Sc4InN5 [C2/m], C substituting for N (next to 2 In and 4 Sc), 1 in 15; DFT-PBE; lattice constant a 10.66 Å; lattice constant b 3.231 Å; c lattice constant 7.890 Å; average distance from the impurity site to the 6 nearest atoms 2.285 Å; volume change per atom 0.837 %
face-centered cubic Cu, substitutional zinc (Zn_Cu), 1 in 27; DFT-PBEsol (remark: doubtful: it includes the strain energy of another functional's geometry); substitution energy E_sub -0.2 eV
Sn4Ge7Si [#156], neutral tin vacancy (V_Sn) (site 3 of 4), 36-atom cell; DFT-r2SCAN; mean outward displacement of first-shell atoms from the defect site -0.517 Å; greatest distance moved by any host atom 0.528 Å
(110) Ni3Fe4 surface [#12], 7.9 Å film; DFT-PBE; electronic density of states near the Fermi level (within about 0.2 eV) 1.056 states/eV per atom; spin polarization ratio near the Fermi energy -62.44 %; largest atomic spin magnetic moment 2.740 μB
zinc-blende ZnS; DFT-PBE; orientationally averaged electronic relative permittivity εr,∞ 5.928 [experimental value: electronic permittivity 5 (zincblende)]
InSbSeSTe, sheet; PBE+D3 (remark: doubtful); VBM depth below vacuum 5.9 eV
HfGeSi2O8 [C222]; DFT-PBEsol; mean nearest-neighbour (NN) distance of germanium for a coordination number of 6 1.903 Å
(010) PbCl2-type CaF2 surface, 7.1 Å film; DFT-PBEsol; average nearest-neighbor distance ⟨dNN⟩ 2.234 Å; separation of the film's two opposite outermost atomic planes 6.049 Å; min. internuclear distance 2.216 Å
C15 Al2Sc; DFT-PBEsol; electronic density of states near the Fermi level (within about 0.4 eV) 0.542 states/eV per atom
(110) CsCl-type CoSi surface, 7.9 Å film; DFT-PBE; specific surface energy 0.9 J m⁻²
rutile VO2, neutral hydrogen interstitial (H_i), 24-atom cell; DFT-PBE; electronic density of states near the Fermi level (within about 0.4 eV) 0.472 states/eV per atom; spin polarization ratio near the Fermi energy 83.73 %; total spin magnetic moment of the cell 8.998 μB; largest atomic spin magnetic moment 1.206 μB
(11-20) AlGa2PSb2 surface [#156], 6.3 Å film; DFT-PBEsol; specific surface energy 0.6 J m⁻²